RuIr2Co (P4/mmm) by PBEsol → DOS within ~0.2 eV of E_F 1.118 states/eV per atom, ⟨v_F⟩ 4.409 10⁵ m/s, spin polarization near E_F -6.93 %, G_H 212.2 GPa, Young's modulus E in the Hill approximation 523.6 GPa, elastic stiffness constant C11 655.3 GPa
hexagonal Cu₆InSn (P-6m2), (11-20) surface plane, 8.1 Å slab by r2SCAN (remark: doubtful) → DOS within ~0.2 eV of E_F 0.320 states/eV per atom
monoclinic SrRh₂Bi₂ (P2₁/m) by PBEsol → DOS within ~0.2 eV of E_F 0.624 states/eV per atom
hexagonal Ni₃GaTe₂ (P6₃/mmc), nanosheet, 2 ML by HSE06+D3(BJ) → DOS within ~0.2 eV of E_F 0.409 states/eV per atom
CdNiF₄, slab cut parallel to the (010) plane, ~10 Å thick ({110} of the parent tetragonal lattice), outermost F replaced by H by PBEsol → DOS within ~0.2 eV of E_F 0.258 states/eV per atom, spin polarization near E_F -55.33 %, max. atomic spin moment m_s 1.643 μ_B
orthorhombic Cr₂NiB₂ (Immm), (100) surface plane, 10.6 Å slab by LDA → DOS within ~0.2 eV of E_F 0.756 states/eV per atom
hexagonal UPtSn (P-62m) by PBEsol → DOS within ~0.2 eV of E_F 2.410 states/eV per atom, spin polarization near E_F 72.34 %, max. atomic spin moment m_s 2.199 μ_B
orthorhombic LaYIrGa (Amm2), (010) surface plane, 10.4 Å slab by PBEsol → DOS within ~0.2 eV of E_F 0.828 states/eV per atom